- beta-Na2S2 (space group P63/mmc): r2SCAN+rVV10 magnetic moment 0.00 μB per atom
- RbZn13 (space group Fm-3c, No. 226): r²SCAN calculated band gap 0.00 eV
- Rb3C6F2 (space group P-3m1, No. 164): r2SCAN, for the best-conducting or the mean polarisation energy of the lowest plasmon for the best-conducting or the mean polarisation 2.39 eV
- LuAuO2 (space group R-3m), (01-12) surface: r²SCAN ionization energy 5.23 eV
- MgMoO4 (space group Pna21, No. 33): r2SCAN+U density 3.16 g/cm³, energy above competing phases 61 meV/atom
- Hg2W3MoSe8 (space group P-3m1), temperature: 600, carriers: electrons, doping: 19: r²SCAN rate at which polar phonons scatter electrons in the pure crystal at 600 K 3.9 per ps, electrons' deformation potential 1.6 eV, electronic permittivity, as AMSET was given it 13.6
- RbZnP (space group Cmce, No. 64): r2SCAN+rVV10 magnetic moment 0.00 μB per atom
- TiAs2Se2 (space group R-3m, No. 166), spin-orbit: if heavy: linear response in r2SCAN (remark: relaxed again to a c axis 7% longer than its try's) electron-phonon coupling λ 0.25